Computed values

| crystal | symmetry | functional | real relative permittivity (n² − k²) at 633 nm | optical dielectric constant (imaginary part, 633 nm) |
|---|---|---|---|---|
| Mg4RuPtGe2 | P-6m2 | r2SCAN | 3.8 | 15 |
| Y2NiSi3 | P6/mmm | r2SCAN | 1.1 | 20 |
| La3In2Ga4 | C2/m | r2SCAN | 4.1 | 16 |
| ZrZn11 | I4_1/amd | r2SCAN | 9.6 | 39 |
| Sc4As3Te | Cmmm | r2SCAN | 8.8 | 9.7 |
| HfZrZn6 | P-6m2 | r2SCAN | -0.70 | 18 |
| TaPd2Pt4 | C2/m | r2SCAN | -3.8 | 27 |
| Y2Pt2Cu | Immm | r2SCAN | -2.2 | 16 |